First-principles data

[rev-vdW-DF2] OH-terminated α-cristobalite SiO2(101) with 4.9 single Si-OH groups per nm², band of the Si-O stretch of OH bonded to Hf and Si (one mode per cell) at the reacting site after the step Hf-O-H* + ZnEt2 → Hf-O-ZnEt* + C2H6 (earlier: HfCl4 binds at O-H and loses Cl as HCl, then H2O replaces the grafted group's Cl with OH, releasing HCl (three times)), 1.6 nm² cell (remark: the product may have lower forms): avg. bond length (stretching bonds) = 1.680 Å
[rev-vdW-DF2] a-Si3N4 surface (4.3 NH2 nm⁻², 4.3 NH nm⁻²), band of the antisymmetric N-H stretch of hydrogen-bonded NH2 bonded to Si (one mode per cell) at the reacting site before the step N-H* + Hf(NMe2)4 → N-Hf(NMe2)3* + HNMe2, 1.2 nm² cell (remark: one small patch, and a learned potential made the glass): avg. bond length (stretching bonds) = 1.017 Å
[r2SCAN+rVV10] clean (0001) face of α-phase Al2O3, band of the antisymmetric C-H stretch of CH3 bonded to Si (mixed with the antisymmetric C-H stretch of CH3 bonded to N; 4 modes per cell) at the reacting site after the step SiMe2(NMe2)2 → SiMe2(NMe2)* + NMe2*, 1.4 nm² cell (remark: other bonds also changed, which the equation doesn't show; the product may have lower forms): avg. bond length (stretching bonds) = 1.094 Å, Cartesian harmonic force constant k coupling the two atoms along their bond = 30.0 eV/Å²
[rev-vdW-DF2] amorphous InGaZnO4 with 6.9 OH per nm², band of the C-C stretch of CH3 bonded to C (mixed with the O-C stretch of CH bonded to two C and O; the lower in wavenumber of 2 such; one mode per cell) at the reacting site after the step O-AlMe(OiPr)* + H2O → O-Al(OH)(OiPr)* + CH4 (earlier: AlMe2(OiPr) monomer binds at O-H and loses Me as CH4), 1.2 nm² cell (remark: one small patch, and a learned potential made the glass; the product may have lower forms): avg. bond length (stretching bonds) = 1.521 Å
[r2SCAN+rVV10] chlorine-terminated Si(001) 2×1 surface, band of the Ge-Si stretch of Si bonded to three Cl and Ge (mixed with the symmetric Si-Cl stretch of Cl bonded to Si; skeletal bend at Si bonded to three Cl and Ge; one mode per cell) at the reacting site after the step SiCl2(g) + Cl* → SiCl3* (at a surface Ge atom next to Si), 2.4 nm² cell (remark: the product may have lower forms): avg. bond length (stretching bonds) = 2.391 Å, Cartesian harmonic force constant k coupling the two atoms along their bond = 8.3 eV/Å², proportion of the band due to the named motion = 40 %
[GGA-PBEsol] bare Mo(110) surface, band of the C-H stretch of CH2 bonded to three Mo (the lower in wavenumber of 2 such; one mode per cell) at the reacting site after the step Me* → CH2* + H* (earlier: Me is adsorbed alone), 1.1 nm² cell (remark: the product may have lower forms): avg. bond length (stretching bonds) = 1.171 Å
[GGA-PBEsol] adsorbate-free TiN(100), band of the Mo-O stretch of O bonded to Mo and Ti (the higher in wavenumber of 2 such; one mode per cell) at the reacting site after the step MoO2Cl2 → MoO2Cl* + Cl*, 1.2 nm² cell (remark: the product may have lower forms): avg. bond length (stretching bonds) = 1.789 Å
[GGA-PBEsol] bare (001) surface of monoclinic WO3, band of the W-O stretch of O bonded to Mo and W (mixed with the Mo-O stretch of O bonded to Mo and W; Mo-Cl stretch of Cl bonded to Mo; one mode per cell) at the reacting site after the step MoO2Cl2 → MoO2Cl* + Cl*, 1.1 nm² cell (remark: the product may have lower forms): avg. bond length (stretching bonds) = 1.932 Å
[r2SCAN+rVV10] bare Ru(0001) surface, band of the C-H stretch of CH3 bonded to C (the 2nd highest in wavenumber of 3 such; one mode per cell) at the reacting site after the step Cu(acac)2 → Cu(acac)* + acac*, 1.0 nm² cell (remark: the product may have lower forms): avg. bond length (stretching bonds) = 1.121 Å, Cartesian harmonic force constant k coupling the two atoms along their bond = 22.7 eV/Å²
[GGA-PBEsol] clean Ge(001)-2×1, band of the Ge-H stretch of GeH bonded to B and two Ge (one mode per cell) at the reacting site after the step BH3(g) → BH2* + H* (at the two atoms of one dimer (bare Ge and bare Ge)), 2.6 nm² cell (remark: other bonds also changed, which the equation doesn't show; the product may have lower forms): avg. bond length (stretching bonds) = 1.562 Å
[rev-vdW-DF2] hydroxylated (-111) surface of monoclinic HfO2 with 2.3 terminal OH/nm² and 2.3 bridging OH/nm², band of the Hf-O stretch of OH bonded to Hf (mixed with the motion of the slab's own bonds; torsion of OH bonded to Hf; one mode per cell) at the reacting site before the step O-H* + ZrCl4 → O-ZrCl3* + HCl, 1.3 nm² cell: avg. bond length (stretching bonds) = 2.050 Å
[GGA-PBEsol] bare W(110) surface, band of the antisymmetric W-O stretch of O bonded to Mo and two W (one mode per cell) at the reacting site before the step MoO2Cl* → MoO2* + Cl* (earlier: MoO2Cl2 dissociates at its bond to Cl), 1.1 nm² cell (remark: other bonds also changed, which the equation doesn't show): avg. bond length (stretching bonds) = 2.144 Å
[r2SCAN+rVV10] hydroxylated wurtzite ZnO(0001) (5.6 bridging OH/nm²), band of the Zn-O stretch of OH bonded to Hf and Zn (mixed with the Zn-O stretch of O bonded to Hf and Zn; one mode per cell) at the reacting site after the step O-H* + HfCl4 → O-HfCl3* + HCl, 1.1 nm² cell (remark: the slab has an unscreened polarization field; the product may have lower forms): avg. bond length (stretching bonds) = 1.971 Å, Cartesian harmonic force constant k coupling the two atoms along their bond = 5.5 eV/Å², proportion of the band due to the named motion = 78 %
[r2SCAN+rVV10] Si0.5Ge0.5(100)-(2×1), with one Cl on each dimer atom, band of the Si-Cl stretch of Cl bonded to Si (4 modes per cell), 1.2 nm² cell (remark: one random arrangement of the alloy): avg. bond length (stretching bonds) = 2.044 Å, Cartesian harmonic force constant k coupling the two atoms along their bond = 15.8 eV/Å²
[r2SCAN+rVV10] bare h-La2O3(0001), band of the antisymmetric La-O stretch of O bonded to three La and Si (2 modes per cell) at the reacting site after the step SiMe3(NMe2) → SiMe3* + NMe2*, 1.2 nm² cell (remark: the product may have lower forms): avg. bond length (stretching bonds) = 2.635 Å, Cartesian harmonic force constant k coupling the two atoms along their bond = 0.4 eV/Å²
[GGA-PBEsol] AlN(10-10), with one NH2 on each top Al and one H on each top N, band of the Al-N stretch of NH2 bonded to Al (one mode per cell) at the reacting site after the step N-H* + Hf(NEtMe)4 → N-Hf(NEtMe)3* + HNEtMe, 0.9 nm² cell (remark: the product may have lower forms): avg. bond length (stretching bonds) = 1.840 Å
[GGA-PBEsol] bare Cu(111) surface, band of the antisymmetric Si-C stretch of CH3 bonded to Si (mixed with the rock of CH3 bonded to Si; 2 modes per cell) at the reacting site after the step SiMe3(NMe2) → SiMe3* + NMe2*, 0.9 nm² cell (remark: the product may have lower forms): avg. bond length (stretching bonds) = 1.897 Å
[rev-vdW-DF2] bare GaAs(110), band of the antisymmetric C-H stretch of CH3 bonded to Si (6 modes per cell) at the reacting site after the step SiMe3(NMe2) → SiMe3* + NMe2*, 1.4 nm² cell (remark: the product may have lower forms): avg. bond length (stretching bonds) = 1.103 Å
[rev-vdW-DF2] sphalerite-type ZnS(110) with a 2:1 mix of molecular and dissociated (SH + H) H2S, totaling one molecule per surface Zn, band of the S-H stretch of hydrogen-bonded SH2 bonded to Zn (the lower in wavenumber of 2 such; one mode per cell) at the reacting site after the step S-H* + SiMe3(NMe2) → S-SiMe3* + HNMe2, 1.2 nm² cell (remark: the product may have lower forms): avg. bond length (stretching bonds) = 1.430 Å
[r2SCAN+rVV10] (2×2)-O/Ir(111), 0.25 ML in fcc hollow sites, band of the C-H stretch of CH2 bonded to two C (the 2nd highest in wavenumber of 3 such; one mode per cell) at the reacting site after the step Ru(EtCp)2 → C14H17Ru* + H* (Ru(EtCp)2 dissociates at a C-H bond of an ethyl's CH3), 1.0 nm² cell (remark: the product may have lower forms): avg. bond length (stretching bonds) = 1.107 Å, Cartesian harmonic force constant k coupling the two atoms along their bond = 24.4 eV/Å²